Within GFN1-xTB (tight binding), Si-site Ga (GaSi) (next to 2 C) in tetragonal Si<sub>3</sub>C (No. 115) (+1.2% (001) epitaxial strain, dopant fraction 1/24) is found to have a density of states within about 0.4 eV of the Fermi level of 0.206 states/eV per atom.

Within PBEsol, the (100) face of tetragonal TiGeSb (No. 129) (9.2 Å thick layer) is found to have a work function of 4.3 eV.